Computed values

Compound & Symmetry & Case & Functional & Remark & D(E) averaged from about 0.4 eV below to about 0.4 eV above E$_F$ [states/eV per atom] \\
\hline
TaMo$_2$CrN$_4$ & P$\bar{6}$m2, #187 & neutral Cr-site vacancy (V$_{Cr}$), 32-atom host supercell & AM05 & - & 0.391 \\
MoReS$_2$Te$_2$ & Imm2, #44 & As substituting for S (As$_{S}$) (next to 2 Mo and 1 Re), 25% As substitution & DFT-PBE & doubtful: the average over energy may be far from the value at the Fermi level itself, and can even change the other way & 0.528 \\
anti-CdI2-type Ti2O & P-3m1 & W substituting for Ti, 5.56% W & DFT-PBE & - & 0.457 \\
Ti$_2$AlC MAX phase & P6$_3$/mmc, #194 & Zn substituting for Al (Zn$_{Al}$), 12.5% Zn substitution & DFT (LDA) & - & 0.442 \\